First-principles data

Q: What does RPBE + transition-state theory with a kT/h prefactor give for a regular Si-O bond near the interface of SiO2 on the polar faces of 4H-SiC (model 3) (0.2 Å into the amorphous SiO2 from interface 1, the Si face, (0001), of 4H-SiC against SiO2, total charge 0, reaction: Si-O + HF → Si-F + H-O) (remark: one path at one site in one model; not checked against measurements)?
A: The lg(kf/s⁻¹), ZPE-corrected, at 125 °C is 3.3, the lg(kf/s⁻¹), ZPE-corrected, at 400 °C is 7.4, the log10 of the reverse-reaction rate per second with zero-point vibrational energy correction, 125 °C is -8.0 and the log10 of the reverse-reaction rate per second with zero-point vibrational energy correction, 400 °C is 0.8.